DFT results

Within DFT (PBEsol), the (101̄0) facet of TiSi [P6₃/mmc] (film thickness 11.8 Å) is found to have a specific surface energy of 1.49 J m-2.
Within r2SCAN meta-GGA, the (110) facet of B2 CoAl [Pm3̄m] (film thickness 10.0 Å) (remark: doubtful: it includes the strain energy of another functional's geometry) is found to have a specific surface energy of 2.43 J m-2.
The (110) facet of NiSiAs [F4̄3m] (film thickness 9.9 Å) was studied in PET-OMat-S (machine-learned potential), where its specific surface energy equals 0.66 J m-2.
The (100) surface of CuZnAl4 [I422] (6.2 Å film) was studied in DFT (PBEsol) (remark: doubtful: it includes the strain energy of another functional's geometry), where its specific surface energy equals 1.12 J m-2.
The (010) facet of orthorhombic NiGe [Pnma] (film thickness 7.0 Å) was studied in MACE-MPA-0 (machine-learned potential), where its specific surface energy equals 1.34 J m-2.
Within DFT (PBE), the (010) facet of ordered Mg₀.₂₅Cd₀.₅Zn₀.₂₅Te [Cm] (film thickness 11.5 Å) is found to have a specific surface energy of 0.22 J m-2.
The (111) facet of L12 MnNi₃ (film thickness 4.1 Å) was studied in DFT-LDA (remark: doubtful: it includes the strain energy of another functional's geometry), where its specific surface energy equals 2.57 J m-2.
Within PET-OMAD-S (machine-learned potential), the (112̄0) facet of ScHfSi [P6₃/mmc] (film thickness 4.7 Å) is found to have a specific surface energy of 1.25 J m-2.